Computed values

Ag2 Ca1 Ga2 in I4/mmm was studied in hybrid DFT (HSE06), where its D(E) averaged from about 0.4 eV below to about 0.4 eV above E_F equals 0.423 states/eV per atom.

Within DFT (r2SCAN), a Sc_Bi center in bismuth orthosilicate in I-43d (1 in 8) is found to have a substitution energy of -5.42 eV.

P1 S2 Ti2 in R-3m was studied in DFT-LDA, where its theoretical VBM–CBM gap equals 0.00 eV.

boron monophosphide in P4_2/mnm was studied in DFT (r2SCAN), where its crystal density equals 2.826 g cm⁻³, its average nearest-neighbour interatomic distance equals 1.942 Å, its lattice parameter a equals 5.545 Å, its c-axis lattice parameter equals 3.194 Å and its mean B–neighbor distance (4 nearest neighbors) equals 1.967 Å. Experiment gives BP (cubic, F-43m) a density of 2.97 g/cm³ (theoretical density).

Within HLE17, a neutral Au_S center in Au3 Cs1 S2 in P-3m1 (36-atom cell) is found to have a theoretical largest E_g near the Fermi energy of 1.968 eV and a theoretical E_LUMO − E_HOMO of 0.000 eV.

Co5 Ni1 Pt2 in Amm2 was studied in N12 (remark: doubtful: it includes the strain energy of another functional's geometry), where its formation energy referenced to the Cmmm phases of Co5Pt3 and Co5Ni3 equals 0.600 meV per atom.

Within hybrid DFT (HSE06), Cu1 Li5 O4 in C2/m is found to have a formation enthalpy of -1.60 eV/atom.

Within PBEsol+D3(BJ), C3 Ge1 Si4 in Pmc2_1 is found to have a theoretical minimum vertical band gap of 0.525 eV.